{"compound": "VTiSiC3", "space_group": "No. 156", "system": "P = 6 GPa", "method": "HSE06", "density of states within about 0.2 eV of the Fermi level [states/eV per atom]": 0.256}
{"compound": "Ba2Ag3Ga", "space_group": "Pmm2", "method": "HSE06", "density of states within about 0.2 eV of the Fermi level [states/eV per atom]": 0.571}
{"compound": "TaIr2Ga", "space_group": "P4/mmm", "method": "HSE06", "density of states within about 0.2 eV of the Fermi level [states/eV per atom]": 0.316, "mean Fermi velocity [10⁵ m/s]": 8.861}
{"compound": "Ge5S4Te", "space_group": "No. 119", "method": "r2SCAN", "density of states within about 0.2 eV of the Fermi level [states/eV per atom]": 0.368}
{"compound": "FeCo4Ga3", "space_group": "P4/mmm", "method": "rev-vdW-DF2", "density of states within about 0.2 eV of the Fermi level [states/eV per atom]": 0.565, "spin polarisation near the Fermi level [%]": 3.47, "largest spin moment on one atom [μB]": 2.737}
{"compound": "A15 Nb3Rh", "method": "WC", "density of states within about 0.2 eV of the Fermi level [states/eV per atom]": 0.794}
{"compound": "half-Heusler MnCoTe", "system": "[111] axis strained uniaxially by +3%", "method": "LDA", "density of states within about 0.2 eV of the Fermi level [states/eV per atom]": 0.478, "mean Fermi velocity [10⁵ m/s]": 3.991, "spin polarisation near the Fermi level [%]": 99.95, "largest spin moment on one atom [μB]": 3.351}
{"compound": "NbBrCl", "space_group": "No. 156", "method": "r²SCAN+D3(BJ)", "density of states within about 0.2 eV of the Fermi level [states/eV per atom]": 0.439, "mean Fermi velocity [10⁵ m/s]": 5.376}